Formula	Symmetry	Case	Functional	Calculated largest energy gap near the Fermi level [eV]	Calculated gap between the highest occupied and lowest unoccupied levels [eV]
Sr2Bi2O2Se3	#12	P replacing Se (10-fold site), site fraction 1/9	AK13	1.751	0.000